When CdZnIn2Ga2Sn2As4P4 (P1) (no spin) is calculated with r²SCAN+rVV10, the volumetric mass density is 5.13 g/cm3 and the cohesive energy Ec is 3.28 eV/atom.
When V₄Ni₁₂Cu₃Zn (P2₁/m) is calculated with DFT-r2SCAN, the volumetric mass density is 8.74 g/cm3, the formation energy with respect to competing phases is 24 meV per atom, the cohesive energy Ec is 4.55 eV/atom and the electronic density of states at the Fermi level N(EF) is 0.59 per eV per atom.
We ran DFT-r2SCAN on CoGe₃ (Cmce) and found that its volumetric mass density is 7.41 g/cm3, its formation energy with respect to competing phases is 140 meV per atom, its cohesive energy Ec is 4.00 eV/atom and its electronic density of states at the Fermi level N(EF) is 0.39 per eV per atom.
We ran DFT-r2SCAN on CuSc₁₅O₁₆(SeO₃)₈ (P1) and found that its volumetric mass density is 3.92 g/cm3 and its cohesive energy Ec is 5.70 eV/atom.
We ran r²SCAN+U on Li₆BaHf₂Ti₆O₂₀ (R3̄) and found that its volumetric mass density is 4.88 g/cm3 and its formation energy with respect to competing phases is 76 meV per atom.
When Y₈Ge₅Sb (I4̄) is calculated with r²SCAN+rVV10, the volumetric mass density is 5.68 g/cm3, the formation energy with respect to competing phases is 17 meV per atom, the cohesive energy Ec is 5.18 eV/atom and the electronic density of states at the Fermi level N(EF) is 0.58 per eV per atom.
We ran DFT-r2SCAN on Pt3InSn5 (Imm2) and found that its volumetric mass density is 10.66 g/cm3, its formation energy with respect to competing phases is -5 meV per atom, its cohesive energy Ec is 4.46 eV/atom and its electronic density of states at the Fermi level N(EF) is 0.28 per eV per atom.
When La₂₂GdThO₃₂Cl₈ (P4mm) is calculated with DFT-r2SCAN, the volumetric mass density is 5.64 g/cm3, the formation energy with respect to competing phases is 63 meV per atom and the cohesive energy Ec is 6.65 eV/atom.
When KTl₃MnV₂TeO₁₂ (P1) is calculated with r²SCAN+rVV10, the volumetric mass density is 5.96 g/cm3, the formation energy with respect to competing phases is 25 meV per atom and the cohesive energy Ec is 4.75 eV/atom.
When SrPd2Bi2 (I4/mmm) is calculated with DFT-PBEsol, the volumetric mass density is 9.34 g/cm3, the formation energy with respect to competing phases is 63 meV per atom and the electronic density of states at the Fermi level N(EF) is 0.37 per eV per atom.
We ran r²SCAN+U+rVV10 on trippkeite copper(II) metaarsenite and found that its volumetric mass density is 4.58 g/cm3 and its formation energy with respect to competing phases is -6 meV per atom. As measured, it has a density of 4.49 g/cm³ (trippkeite, single crystal).
We ran DFT-r2SCAN on SrSi (P212121) and found that its volumetric mass density is 3.49 g/cm3, its formation energy with respect to competing phases is 71 meV per atom and its cohesive energy Ec is 3.71 eV/atom. Experimentally, SrSi (Cmcm) has a density of 3.49 g/cm³ (X-ray).
When Sc₂Zr₅S₁₃ (P1̄) is calculated with r²SCAN+rVV10, the volumetric mass density is 3.48 g/cm3, the formation energy with respect to competing phases is 25 meV per atom and the cohesive energy Ec is 5.79 eV/atom.
We ran r²SCAN+rVV10 on Zn₃Te₂Se (Cc) and found that its volumetric mass density is 5.62 g/cm3, its formation energy with respect to competing phases is 13 meV per atom and its cohesive energy Ec is 2.75 eV/atom.
When Ca₇Cu₈NiO₁₆ (Amm2) is calculated with r²SCAN+U, the volumetric mass density is 4.90 g/cm3 and the formation energy with respect to competing phases is 53 meV per atom.
When CsTi3InBi4 (P6/mmm) is calculated with r²SCAN+rVV10, the volumetric mass density is 7.42 g/cm3, the formation energy with respect to competing phases is 50 meV per atom, the cohesive energy Ec is 3.48 eV/atom and the electronic density of states at the Fermi level N(EF) is 0.34 per eV per atom.
We ran r²SCAN+rVV10 on AlV(P2O7)2 (P-1) and found that its volumetric mass density is 2.71 g/cm3, its formation energy with respect to competing phases is 35 meV per atom and its cohesive energy Ec is 5.64 eV/atom.
We ran r²SCAN+rVV10 on KSc₂₁Te₃₂ (P2/m) and found that its volumetric mass density is 4.98 g/cm3, its formation energy with respect to competing phases is 49 meV per atom and its cohesive energy Ec is 4.54 eV/atom.
When KHf₃TaSb₂S₁₂ (P2) is calculated with DFT-r2SCAN, the volumetric mass density is 4.12 g/cm3, the formation energy with respect to competing phases is 15 meV per atom and the cohesive energy Ec is 4.87 eV/atom.
We ran r²SCAN+U on TlPbY₁₅Ni₁₅O₅₆ (R3̄m) and found that its volumetric mass density is 6.09 g/cm3.
We ran DFT-r2SCAN on YPt₅Sb (R3̄) and found that its volumetric mass density is 15.42 g/cm3, its cohesive energy Ec is 5.72 eV/atom and its electronic density of states at the Fermi level N(EF) is 0.42 per eV per atom.
We ran DFT-r2SCAN on Si2HCl (P3m1) and found that its volumetric mass density is 1.78 g/cm3, its formation energy with respect to competing phases is 82 meV per atom and its cohesive energy Ec is 3.62 eV/atom.
We ran DFT-r2SCAN on K₂TiGeO₅ (P4/nmm) and found that its volumetric mass density is 3.45 g/cm3, its formation energy with respect to competing phases is 41 meV per atom and its cohesive energy Ec is 5.10 eV/atom.
When Sr₇ZnMn₁₆F₄₈ (P3) is calculated with DFT-HSE06, the volumetric mass density is 3.79 g/cm3 and the formation energy with respect to competing phases is 29 meV per atom.